First-principles data

[DFT (r2SCAN)] CaYRhGa [Amm2, No. 38]: bulk modulus B0 = 62 GPa
[r²SCAN+rVV10] rock-salt lead telluride [Fm-3m, No. 225]: bulk modulus B0 = 45 GPa [experiment: bulk modulus 41.1 GPa (NaCl type, single crystal, 298 K, ultrasonic)]
[DFT (r2SCAN)] MgAl2Ge2 [P-3m1]: bulk modulus B0 = 67 GPa
[DFT (r2SCAN)] TbMg₂ Laves phase: bulk modulus B0 = 44 GPa